Simulation summary

Va_Al⁰ (site 3 of 4) in ordered Ga0.2Al0.8P (Cm) (30-atom supercell) was studied in r²SCAN+D3(BJ) (remark: doubtful), where its net spin moment of the cell equals 2.992 μB.
Within PBEsol0, HgAlInS2Se2 (C2) is found to have a theoretical widest gap near the Fermi level of 2.902 eV and a theoretical gap between filled and empty levels of 2.902 eV.
ordered Pt2Ge0.25Si0.75 (Pm) was studied in LDA, where its density of states within about 0.4 eV of the Fermi level equals 0.158 states/eV per atom.
Within PBEsol, the Ga2NP (11-20) surface (P3m1) (slab thickness = 5.3 Å) is found to have a surface energy of 0.69 J/m2.
Within PBEsol, ordered Ge0.5Si0.5O2 (Pmn21) is found to have a theoretical band gap of 2.90 eV.
Within PBEsol, Ge substituting for In (site 2 of 6) in GaIn6P7 (R3m) (16.7% Ge) is found to have a lattice constant a of 4.119 Å, a lattice constant c of 68.92 Å, a mean distance from the doped site to its 4 nearest neighbours of 2.416 Å and a change in volume per atom of -2.131 %.
The (110) surface of CoRuAl2 (P4/mmm) (10.3 Å film) was studied in PW91 (remark: doubtful: it includes the strain energy of another functional's geometry), where its surface energy equals 2.26 J/m2.
Co8FeSe8 (Fm-3m) was studied in PBE (remark: doubtful: it includes the strain energy of another functional's geometry), where its energy of formation equals -0.23 eV/atom.